| Compound | Case | Theory | Remark | Adsorbate-induced vacuum level shift relative to the adsorbate-free surface [eV] |
|---|---|---|---|---|
| amorphous Si<sub>3</sub>N<sub>4</sub> with areal densities of 4.3 × 10¹⁴ NH<sub>2</sub>/cm² and 4.3 × 10¹⁴ NH/cm² | intact adsorbed MeOH, at a coverage of 0.86/nm² | r2SCAN on r2SCAN+rVV10 geometries | one small patch, and a learned potential made the glass; the surface is metastable, as it has a lower form | 0.10 |
| hydroxylated (0001) surface of α-Al<sub>2</sub>O<sub>3</sub> with a bridging OH density of 15.3 nm⁻² | intact adsorbed ClF3, at a coverage of 0.73/nm² | r2SCAN on r2SCAN+rVV10 geometries | - | 0.80 |
| bare m-ZrO<sub>2</sub>(-111) surface | intact adsorbed N2O, at a coverage of 0.75/nm² | r2SCAN on r2SCAN+rVV10 geometries | - | -0.21 |